Calculated properties

When a substitutional B impurity at the O site (B$_{O}$) in hafnia (HfO$_{2}$) (space group Pca2$_{1}$, orthorhombic) (at the 4a Wyckoff position with 3 Hf + 1 O neighbours, average distance 2.21 Å) is calculated with DD-RSH-CAM (remark: an unsure finite-size correction), the (5+/3+) CTL above the VBM is 4.28 eV and the (5+/3+) CTL below the CBM is 2.82 eV. When Sr-doped polar orthorhombic ZrO$_{2}$ (Pca2₁) with Sr on 3.12% of cation sites and charge-compensating vacancies on 1.56% of O sites (film orientation (001), biaxial strain +2%, one Zr$_{31}$SrO$_{63}$ SQS, switching path: uniform, via Pbcm, oxygen through the cation planes) is calculated with DFT-LDA (remark: not checked against measurements), the polarisation switching barrier is 126.7 meV per formula unit, the ΔE between final and initial polarization states, E$_{final}$ − E$_{initial}$, with dopants kept on their original sites is -0.1 meV per formula unit and the P$_{s}$ = ΔP/2 along the c axis is 65.9 μC/cm². We ran optB86b-vdW on r2SCAN geometries on vacancy-mediated migration of Si in Ti$_{2}$AlN (space group P6$_{3}$/mmc, hexagonal) (replacing aluminum, with an aluminum-site vacancy as its partner) (remark: the same calculation in r2SCAN missed its lab check; diffusion in real samples may be far faster) and found that its equilibrium-vacancy diffusion activation energy with μ_Al set to bulk Al is 3.74 eV. When the gas-phase electron-impact dissociative ionization e + Ir(CO)$_{2}$(NO) → Ir(CO)$_{2}$⁺ + NO + 2e is calculated with CCSD(T)//ωB97X-D3(BJ) (remark: not checked against measurements; a large triples correction; a ground state's spin is unsure), the E$_{th}$ (thermochemical, 0 K) is 10.55 eV.